Calculated properties

Calculations on a Ba1 O6 Te2(110) slab (Cmcm, #63) with band alignment (HSE06, as a correction to r2SCAN+rVV10) yield a limiting barrier from rutile TiO2 by HSE06 of -1.84 eV, a barrier for holes from rutile TiO2 by HSE06 of -1.84 eV and a barrier for electrons from rutile TiO2 by HSE06 at the most stable face of 1.95 eV.